First-principles data

When the reaction H(g) → H(surface) on H adsorbed on clean Mo(110), coverage 4.8 nm⁻² (0.84 nm² cell) is calculated with rev-vdW-DF2//r²SCAN+rVV10 (remark: r2SCAN+rVV10 missed its lab check), the integral reaction energy at this coverage, averaged from zero coverage is -3.15 eV.
We ran r²SCAN with HSE06 band edges + a polaron self-interaction correction on a Sn-for-Ti substitution (Sn_{Ti}) in anatase titanium dioxide (remark: a charge may not be stable; the host's gap is unsure; the carriers probably lie mostly on the host's atoms) and found that its transition level ε(1+/0) measured from the VBM is 0.53 eV and its donor ionization energy (1+/0) is 3.11 eV.
We ran LAK on r²SCAN geometries on a Zn atom (bonded to 4 O; 3.24 Å from the defect) at an O vacancy holding one H (charge -1; as H on metal; the missing O was bonded to 3 In and 1 Ga; nearest metals Zn at 1.4 Å, In at 1.8 Å, In at 2.3 Å, Ga at 3.0 Å and Ga at 3.5 Å) in amorphous InGaZnO4 of low density (5.53 g/cm³) (remark: such values missed their lab check; a learned potential made the glass; metals trap two of the electrons, and in HSE06 such forms are almost never as stable as charge +1; includes a lasting rearrangement of the glass) and found that its ⁶⁷Zn C_Q is -22.2 MHz.
When V_O with 2 added F near the a-HfO2/a-In3GaZn2O8 interface (0.1 Å into the amorphous HfO2 from interface 1) is calculated with HSE06 hybrid DFT (remark: one site in one model; a lower structure may be missing; not checked against measurements), the binding energy relative to 2 separated F interstitials 5.7 Å deep in amorphous HfO2 (positive for binding), with the Fermi level at the a-In3GaZn2O8 VBM is -1.70 eV, the binding energy, positive = bound, referenced to 2 separate F interstitial atoms 5.7 Å into the amorphous HfO2, at E_F = E_mid(a-In3GaZn2O8) is 0.34 eV and the binding energy (positive if bound) relative to 2 separate atoms of interstitial F 5.7 Å into the amorphous HfO2, Fermi level at the CBM of amorphous In3GaZn2O8 is 0.34 eV.